| compound | space group | system | method | result |
|---|---|---|---|---|
| CaFe2Si2 | I4/mmm, tetragonal | - | DFT-r2SCAN | cell volume per atom 15.6 Å^3/atom |
| Cs2Co2O5 | R-3m | - | r2SCAN+U | ΔEf -1.20 eV atom⁻¹ |
| Rb2Be2Si2O7 | Pnn2, orthorhombic | - | an optimally tuned hybrid (PBE-based, with a spin-orbit correction) | calculated difference between the minimum direct gap and the fundamental gap with the optimally tuned hybrid functional 0.00 eV |
| K2SnF6 | Fm-3m, cubic | - | DFT-r2SCAN | ΔEf -2.94 eV atom⁻¹ |
| LuPdAl2 | Cmcm | - | DFT-r2SCAN | ρ 7.67 g/cm3; crystal binding energy relative to isolated atoms 4.73 eV atom⁻¹; total DOS at the Fermi energy 0.386 per eV per atom |
| YMg2Cr3S8 | R-3m, rhombohedral | - | DFT-r2SCAN | magnetic moment 0.00 μB per atom |
| paraelectric hexagonal YMnO3 | - | - | DFT-r2SCAN | ΔEf -3.01 eV atom⁻¹ |
| MgBe2As2 | P-3m1, trigonal | - | DFT-r2SCAN | ρ 4.02 g/cm3; formation energy ΔEcp relative to the most competing phases -62 meV/atom; crystal binding energy relative to isolated atoms 3.45 eV atom⁻¹ |
| alpha-NaOH | - | compare: structure | LDA against the same structure | LDA energy relative to the lower-energy structure reported for its trial 12 meV/atom |
| Ag2PdBr6 | C2/m, monoclinic | - | r2SCAN+rVV10 | calculated minimum direct energy gap 0.39 eV |
| NiFeO(AsO4) | P4_122, tetragonal | - | r2SCAN+U | ρ 4.73 g/cm3; formation energy ΔEcp relative to the most competing phases 32 meV/atom |
| L12 CrPt3 | Pm-3m | - | DFT-PBE | ρ 17.65 g/cm3; crystal binding energy relative to isolated atoms 5.43 eV atom⁻¹; total DOS at the Fermi energy 1.37 per eV per atom |